[r²SCAN on r²SCAN+rVV10 geometries] AlN(0001) with 0.75 F per top-layer Al atom, surface Al atom (bonded to F and 3 N; 1.7 Å below the adsorbate-free surface's top heavy atom; one of 3 alike) beside intact adsorbed pyridine, surface coverage 1.00 nm⁻² (remark: the slab has an unscreened polarization field; a bond of the surface opens): Bader atomic charge q(Al) in the electronic ground state = 2.43 e, Bader charge on core-ionised Al, counting the hole's positive charge = 2.77 e, spread of initial-state Al 2p3/2 binding-energy shifts over like sites (maximum minus minimum) = 0.17 eV
[r2SCAN] cubic Sc₂O₃, Al-vacancy pair (Al_Sc–V_O), charge +2, on the Sc site with 6 O at 2.08 to 2.16 Å, atom: Al with 5 O at 1.82 to 1.95 Å, part of the defect: ground-state q_Bader(Al) = 2.49 e
[r²SCAN on r²SCAN+rVV10 geometries] clean (100)-oriented TiN surface, Al atom (in CH3Al; bonded to C, and to N of the surface) of the adsorbed product of the step AlMe2* → AlMe* + Me* (earlier: AlMe3 monomer dissociates at its bond to Me), surface coverage 0.86 nm⁻² (remark: the program warned about the relaxation's electronic state; the product may have lower forms): Bader atomic charge q(Al) in the electronic ground state = 0.98 e, Bader charge on core-ionised Al, counting the hole's positive charge = 0.62 e, adsorbate's uptake of Bader electrons in response to core ionisation (overstates the charge transfer) = 1.21
[r2SCAN] α-Al2O3 (R-3c), N on O's site next to Y on Al's site, charge +1: Bader charge of one Al atom 4.7 Å from the defect center = 2.50 e, Bader charge of one O atom 5.0 Å from the defect center = -1.67 e
[r2SCAN] zircon-type HfSiO₄, Al-vacancy pair (Al_Si–V_O), charge +1, atom: Al with 4 O at 1.71 to 1.99 Å, part of the defect: ground-state q_Bader(Al) = 2.46 e